Simulation summary

pair of neutral Xe and Cs atoms in vacuum, lowest-energy electronic solution found, classical scattering integral over the repulsive part of the pair potential, energy as E_CM | scalar-relativistic ωB97M-V (remark: not checked against measurements) | momentum-transfer cross section (at 100 eV): 7.19 Å² | momentum-transfer cross section (at 300 eV): 4.21 Å² | momentum-transfer cross section (at 1000 eV): 2.23 Å² | momentum-transfer cross section (at 3000 eV): 1.16 Å²
an isolated pair of neutral Ge and Au atoms, lowest electronic state found, relative to the separate atoms | scalar-relativistic LDA (remark: not checked against measurements) | interaction energy (1.4 Å apart): 27.67 eV | interaction energy (1.5 Å apart): 15.60 eV | interaction energy (1.6 Å apart): 7.919 eV | interaction energy (1.8 Å apart): -0.004 eV | interaction energy (2 Å apart): -2.961 eV | interaction energy (2.2 Å apart): -3.813 eV
a-InGaZnO₄ at a low density of 5.24 g/cm³, O vacancy (charge +1; the missing O was bonded to 1 Ga and 2 Zn; nearest metals Ga at 1.8 Å, Zn at 2.0 Å, Zn at 2.2 Å, Zn at 3.0 Å and Ga at 3.6 Å) | r2SCAN (remark: not checked against measurements; a learned potential made the glass; this form is never the stable one in HSE06) | standard deviation of the whole ESR pattern from In, Ga and H hyperfine splittings: 54.6 mT | standard deviation of the whole ESR pattern from In, Ga and H hyperfine splittings (without the nucleus that adds most): 9.3 mT | participation ratio of the spin (as a share of a cell of about 170 atoms): 0.044
Cu-doped (11-21)[1-100] symmetric tilt grain boundary in hcp Ru, with 1.19 solute atoms per square nanometre | PBEsol (remark: the same calculation in r2SCAN missed its lab check) | segregation energy from its most stable site in bulk Ru (negative if bound) (most stable site): -0.56 eV
single Co adatom on the Co_0.75Ag_0.25 surface alloy on Co(0001) (alloyed in the top layer only) | RPBE (remark: the added element's arrangement is assumed) | distance to the nearest Co atom (at its lowest site): 2.31 Å | height above the clean surface's outermost atom (at its lowest site): 0.94 Å | Bader charge (at its lowest site): 0.04 e | magnitude of its Hirshfeld spin moment (at its lowest site): 2.12 μB
Si(SiH₃)Cl⁻(g) → Si(SiH₃)(g) + Cl⁻(g) | ωB97M-V//ωB97X-D3(BJ) (remark: not checked against measurements) | dissociation energy at 0 K: 2.38 eV
gas-phase formation of MoO₂(SiHCl₂)Cl and HCl from MoO₂Cl₂ and SiH₂Cl₂ by silylation | CCSD(T)//ωB97X-D3(BJ) (remark: not checked against measurements; its basis overbinds saddles with such heavy atoms, so the barrier is probably too low) | activation enthalpy at 298 K (from separated reactants, singlet path): 165.0 kJ/mol
dissociation of adsorbed CH₂OH into adsorbed CH₂ and OH on the Si-terminated C54 TiSi₂(111) surface | optB88-vdW//rev-vdW-DF2 (remark: the same calculation in rev-vdW-DF2 missed its lab check) | activation barrier from the adsorbed reactant: 0.72 eV
the reaction NiCp(NO)* → Ni(cyclo[CCHCHCHCH])(NO)* + H* on Ni/Si-terminated NiSi(111) | optB88-vdW//rev-vdW-DF2 (remark: this method puts whole depositions too far uphill) | reaction energy (each species adsorbed separately): -0.08 eV
gas-phase reaction SiCl3(CH2CH2CH3) + Si(OH)2(OSiH3)2 → Si(OH)(OSiH3)2(OSiCl2(CH2CH2CH3)) + HCl, second reactant: a molecular model of a geminal silanol; surface modeled: silica | PW6B95-D3(BJ)//ωB97X-D3(BJ) (remark: not checked against measurements) | reaction enthalpy at 298 K: -47.0 kJ/mol
the gas-phase reaction ZnCl(NEtMe) → ZnHCl + MeN=CHMe | PBE0-D3(BJ) | magnitude of the transition state's imaginary frequency: 746 cm-1 | C-H distance in the transition state (breaking bond): 1.611 Å | Zn-N distance in the transition state (breaking bond): 2.002 Å | Zn-H distance in the transition state (forming bond): 1.693 Å
Si-Si scission by F⁻(aq) (Si model cluster: Si(SiH₃)(OH)F-SiH₃), 3 additional explicit water molecules, 1 M etchant, associative pathway, not the lowest path found | PBE0-D3(BJ)/SMD//B3LYP-D4 (remark: this method missed its lab check) | Gibbs energy barrier at 25 °C (largest rise from the reactants or any minimum reached first): 51.0 kJ/mol
YAl₃N₄ (Cm), Bᵢ, atomically ordered alloy | r2SCAN (remark: the spin is unsure; a lower state may be missing; the guest may have taken a host atom's site) | unpaired electrons (charge +3): 0.0
amorphous phase of In-Ga-Zn-O with 3:1:2 cation stoichiometry, O atom (bonded to 1 In, 1 Ga and 2 Zn; 3.01 Å from the defect) at an O vacancy holding two H (charge 0; as two H on metals; the missing O was bonded to 2 In and 1 Ga; nearest metals Ga at 1.8 Å, In at 2.1 Å, In at 2.4 Å, Ga at 3.4 Å and Zn at 3.5 Å) | r2SCAN (remark: such values missed their lab check; a learned potential made the glass) | quadrupole coupling C_Q of ¹⁷O: -2.17 MHz | field-gradient asymmetry η: 0.80
t-ZrO₂ (110) slab in vacuum (P42/nmc, 8 cation layers), indices based on a 3.6 × 3.6 × 5.2 Å unit cell, F substituted for 2 O per 26 Å² on each face, 2 F per O removed | r2SCAN+rVV10 (remark: not checked against measurements) | energy of the crystal that it was cut from relative to the bulk monoclinic (P21/c) phase: 60.9 meV per cation
O-adsorbed Al(111) (θ = 14.5 O/nm², initially adsorbate-free surface), reaction H2O(g) → O(surface) + H2(g), periodic surface cell, 0.83 nm² in area | rev-vdW-DF2//r2SCAN+rVV10 (remark: r2SCAN+rVV10 missed its lab check) | mean reaction energy (from zero up to this coverage): -2.43 eV